Computed values

Q: What does r2SCAN+rVV10 give for C17H18O5 in #5?
A: The minimum carbon–hydrogen bond distance d_min is 1.08 Å, the minimum carbon–oxygen bond distance d_min is 1.21 Å and the C–C nearest-neighbor distance is 1.36 Å.

Task: estimate the r2SCAN+rVV10 result for Ba7SnBi2O2 in I4/mmm.
Answer: minimum barium–oxygen bond distance d_min 2.68 Å, minimum barium–bismuth bond distance d_min 3.55 Å and minimum barium–tin bond distance d_min 3.79 Å

Task: estimate the r2SCAN meta-GGA result for Fe2NiPd6 in #69.
Answer: minimum iron–palladium bond distance d_min 2.54 Å and minimum nickel–palladium bond distance d_min 2.60 Å

Task: estimate the r2SCAN meta-GGA result for Rb3BiNp2O9 in #164.
Answer: minimum neptunium–oxygen bond distance d_min 2.02 Å, minimum bismuth–oxygen bond distance d_min 2.34 Å and minimum rubidium–oxygen bond distance d_min 3.04 Å

Q: What does r2SCAN meta-GGA give for Ta4VMo3 in #47?
A: The minimum tantalum–molybdenum bond distance d_min is 2.75 Å and the minimum tantalum–vanadium bond distance d_min is 2.78 Å.

Q: What does r2SCAN meta-GGA give for Ti5NbSb2 in #115?
A: The Ti–Ti nearest-neighbor distance is 2.60 Å, the minimum titanium–niobium bond distance d_min is 2.61 Å and the minimum titanium–antimony bond distance d_min is 2.91 Å.

Task: estimate the r2SCAN+rVV10 result for MnZrTe3 in P21/m.
Answer: minimum manganese–tellurium bond distance d_min 2.80 Å and minimum zirconium–tellurium bond distance d_min 2.97 Å

Q: What does r2SCAN meta-GGA give for BaPdCuSi2 in I-4m2?
A: The minimum copper–silicon bond distance d_min is 2.50 Å, the minimum palladium–silicon bond distance d_min is 2.50 Å and the minimum barium–palladium bond distance d_min is 3.35 Å.

Q: What does r2SCAN+U give for BaFe4Ti2O11 in C2/c?
A: The minimum titanium–oxygen bond distance d_min is 1.82 Å, the minimum iron–oxygen bond distance d_min is 1.91 Å and the minimum barium–oxygen bond distance d_min is 2.79 Å.

Task: estimate the r2SCAN+rVV10 result for C13H10Br2FNO in #2.
Answer: minimum hydrogen–nitrogen bond distance d_min 1.05 Å, minimum carbon–hydrogen bond distance d_min 1.08 Å, minimum carbon–oxygen bond distance d_min 1.22 Å, minimum carbon–nitrogen bond distance d_min 1.34 Å, minimum carbon–fluorine bond distance d_min 1.35 Å and C–C nearest-neighbor distance 1.38 Å

Q: What does r2SCAN meta-GGA give for Ag3Sb4F24 in #220?
A: The minimum antimony–fluorine bond distance d_min is 1.88 Å and the minimum silver–fluorine bond distance d_min is 2.30 Å.

Q: What does r2SCAN+U+rVV10 give for K2NiCl6 in Fm-3m?
A: The minimum nickel–chlorine bond distance d_min is 2.23 Å and the minimum potassium–chlorine bond distance d_min is 3.35 Å.